| crystal | space group | method | 5d orbital population per La atom (occupied states) | mean energy of the filled lanthanum 5d states measured from the Fermi level [eV] | 4f orbital population per La atom (occupied states) | mean energy of the filled lanthanum 4f states measured from the Fermi level [eV] | 2p orbital population per N atom (occupied states) | mean energy of the filled nitrogen 2p states measured from the Fermi level [eV] |
|---|---|---|---|---|---|---|---|---|
| La₃N₂Se | P3̄m1 | r²SCAN | 1.6 | -2.76 | 0.2 | -2.61 | 4.0 | -2.71 |